DFT results

Calculations on WTiO<sub>4</sub> (Cmmm, orthorhombic) (+4.5% shear deformation between [010] and [100]) with r2SCAN+D3(BJ)-ATM yield an average DOS within approximately ±0.2 eV of the Fermi level of 0.579 states/eV per atom.